| formula | symmetry | case | method | remark | result |
|---|---|---|---|---|---|
| K2NaBi | #194 | neutral vacant K site (VK), 32-site supercell | mBEEF | - | maximum atom-resolved spin moment 0.083 μB |
| TiFe2Si | #225 | (110)-oriented surface, t_film = 4.0 Å | BEEF-vdW | doubtful | maximum atom-resolved spin moment 1.293 μB |
| CdFe2O4 | #141 | - | AM05+U | - | maximum atom-resolved spin moment 4.347 μB |
| PuOF | #129 | (100)-oriented surface, t_film = 3.9 Å | DFT-r2SCAN | - | maximum atom-resolved spin moment 4.955 μB |
| KAgReBr3Cl3 | P1 | - | TM | - | maximum atom-resolved spin moment 2.317 μB |
| alpha-AgGaO2 | #166 | Cr incorporated on the Ga sublattice (CrGa), dopant: Cr, 25% | DFT-PBEsol | doubtful: two programs disagree under PBEsol | maximum atom-resolved spin moment 2.354 μB |
| RbCoBiCl6 | #149 | (11-20)-oriented surface, t_film = 10.0 Å | DFT-PBEsol | - | maximum atom-resolved spin moment 2.454 μB |
| orthorhombic CuGeO3 | - | - | SCAN+rVV10 | not the ground state | maximum atom-resolved spin moment 0.708 μB |
| Li3SbNi2O6 | #12 | (010)-oriented surface, t_film = 8.9 Å | LDA+U | - | maximum atom-resolved spin moment 1.689 μB |
| double perovskite Ba2CdWO6 | - | Li incorporated on the Cd sublattice (LiCd), 1 out of 4 | r2SCAN+D3(BJ) | - | maximum atom-resolved spin moment 0.046 μB |
| Na4UO5 | #87 | neutral vacant O site (VO) (5-fold site), 40-site supercell | DFT-PBEsol | doubtful | maximum atom-resolved spin moment 0.672 μB |
| Na2Li3RuO4 | #5 | - | DFT-HSE06 | - | maximum atom-resolved spin moment 2.339 μB; mixing energy relative to Li5RuO4 and Na5RuO4 in the C2/m structure 44.88 meV per atom |
| InMnI3 | - | (110) film, about 8 Å thick (on the ordered crystal's own axes), with Cl for the outermost I | HSE12 | doubtful: the result may have an error that comes from the set-up or the analysis | maximum atom-resolved spin moment 4.388 μB |
| Np4SO3 | #221 | - | DFT-r2SCAN | - | maximum atom-resolved spin moment 3.607 μB |
| InMnF3 | #40 | - | DFT-r2SCAN | not the ground state | maximum atom-resolved spin moment 4.270 μB |
| KNdW2O8 | C2/m | - | DFT-HSE06 | - | maximum atom-resolved spin moment 2.818 μB |
| K3ReH6 | #225 | (110)-oriented surface, t_film = 6.0 Å | DFT-PBEsol | doubtful | maximum atom-resolved spin moment 1.152 μB |
| PbMn2I6 | #12 | nanosheet, 1-layer | HSE12s | - | maximum atom-resolved spin moment 4.769 μB |
| Ni2AsPO8 | Imm2 | - | DFT (LDA) | - | maximum atom-resolved spin moment 0.785 μB |
| SrVZnF6 | #149 | (11-20)-oriented surface, t_film = 8.1 Å | HISS | - | maximum atom-resolved spin moment 2.458 μB |
| YFeF6 | #12 | - | DFT (LDA) | - | maximum atom-resolved spin moment 4.283 μB |
| Sr2CuGe2O7 | P-421m | (100) surface, 12.4 Å film | DFT-HSE06 | - | maximum atom-resolved spin moment 0.755 μB |
| Gd2Si2O7 | #14 | (010)-oriented surface, t_film = 11.0 Å | DFT-PBEsol | - | maximum atom-resolved spin moment 6.857 μB |
| CrOCl | - | nanosheet | DFT-r2SCAN | - | maximum atom-resolved spin moment 2.914 μB |